According to transition-state theory on r²SCAN+rVV10, the reaction [C4H9S]* + MoO2Cl2 → Cl* + [C4H9S]MoO2Cl at a full inhibitor layer of butanethiol (bound by BuSH → C4H9S* + ½ H2; 6.5 per nm²), less one molecule per cell, on NiAl (110), bare (0.92 nm² cell, gas at 10 Pa) (remark: not checked against measurements; from a constrained structure, not a true saddle; the adsorbed precursor is ionized, so this holds only at about one per cell; the products lie above the transition state; the reference layer relaxed to a lower form; the top may be a constrained point on the way into the layer; with estimated vibrations) has an Arrhenius activation energy for reaction from the adsorbed state (400 °C) of 0.09 eV, a log10(A / s⁻¹) for the reaction from the adsorbed state at 400 °C of 11.6 and a log10[k(400 °C)/s⁻¹] for the adsorbed precursor state reacting of 10.9.
According to optB88-vdW//r²SCAN+rVV10, the reaction MoF6 → MoF5* + F* at a full inhibitor layer of butylphosphonic acid (bound by BuPO3H2 → PC4H10O3* + ½ H2; 5.9 per nm²) on bare Mo(110) (1.54 nm² cell) (remark: not checked against measurements; a structure isn't fully relaxed; from a constrained structure, not a true saddle; its electronic state is in doubt; the adsorbed precursor is ionized, so this holds only at about one per cell; the inhibitors move aside, over an unknown barrier) has an activation energy from the adsorbed state of 6.41 eV.